DFT results

crystal, symmetry, case, functional, remark, ⁹¹Zr anisotropic hyperfine coupling constant b (A∥ = a + 2b) [MHz]
monoclinic ZrO2, "P2_1/c, monoclinic", "vacancy–Mg defect pair (VO–MgZr), charge -1, spin 1/2, on the O site with 3 Zr at a mean 2.09 Å, about C1 symmetry, nucleus: Zr with 6 O at 2.04 to 2.26 Å, with the most spin", DD-PBE0 on HSE06 geometries, "hardly checked against measurements for such a metal; the orbital term is left out, and may be large; the isotropic part lacks core polarization", -15.9